| Formula | Case | Method | Remark | Result |
|---|---|---|---|---|
| gas-phase ion-pair formation e⁻ + ZnMe(OSiH3) → ZnMe⁺ + SiH3O⁻ + e⁻ | - | CCSD(T)//ωB97X-D3(BJ) | not checked against measurements | Eth (thermochemical, 0 K) 8.87 eV |
| Ge-doped m-Hf0.5Zr0.5O2 (P21/c), 6.25 cat% Ge | epitaxially strained to the (111) plane of the polar phase at 0% biaxial strain, in its own lowest-energy orientation, single Hf15Zr15Ge2O64 SQS | HSE06 on r²SCAN+rVV10 geometries | not checked against measurements; the monoclinic phase is strongly distorted | calculated band gap (counting any defect levels) 5.6 eV |